Simulation summary

formula; system; functional; remark; initial-state ΔBE(In 1s) vs. the In mean in the defect-free film [eV]; ΔE_B(In 1s, initial state) with respect to the same site in the defect-free cell [eV]
a-In–Ga–Zn–O with cation ratio In:Ga:Zn = 5:1:6; "In atom (bonded to 4 O; 3.43 Å from the defect) at an O vacancy with one H 3.7 Å away (charge -1; as H on metal; the missing O was bonded to 2 In and 2 Zn; the metals nearest to the vacant site are Zn at 1.8 Å, In at 2.0 Å, Zn at 2.3 Å, In at 2.7 Å and In at 3.4 Å)"; r2SCAN meta-GGA; "not checked against measurements; a learned potential made the glass; it may ionize in a larger cell; metals trap two of the electrons, and in HSE06 such forms are almost never as stable as charge +1; without the cell's charged background, about 0.2 eV higher per unit of positive charge; with the core hole its sign may differ"; 0.61; 0.01